When In$_2$AlNAs$_2$ in Imm2 is calculated with DFT (PBEsol), the DOS within ~0.2 eV of E$_F$ is 0.090 states/eV per atom.